Simulation summary

We ran HSE06 on BaPbHf2O6 (Amm2) and found that its calculated Eg is 5.08 eV.
When B2NP (P-6m2) (at 3 GPa) is calculated with HSE06@PBE, the calculated Eg is 0.72 eV.
When ZrO2 (Pca21) (+2% biaxial strain in the (100) plane, other dimensions held) is calculated with HSE06, the calculated Eg is 5.38 eV. In the lab, unstrained ZrO2 (phase not stated) shows a band gap of 5.8 eV (indirect).
We ran revTPSS on CGe8Pb3 (Pm) and found that its calculated Eg is 0.00 eV.
When pyrite-type AlHO2 (+2.4% uniaxial strain along [001], other dimensions held) is calculated with r²SCAN, the calculated Eg is 6.11 eV.
When W2S3Te (P3m1) (-1.2% uniaxial strain along [1-100]) is calculated with HSE06, the calculated Eg is 1.02 eV.
When quartz (silicon(IV) oxide) (P3_121) is calculated with PBE+D3(BJ), the calculated Eg is 5.87 eV. Experiment gives SiO2 (P3121) a band gap of 8.9 eV (hexagonal, direct).
We ran PBEsol on Zn2SbBr (P3m1) and found that its calculated Eg is 0.00 eV.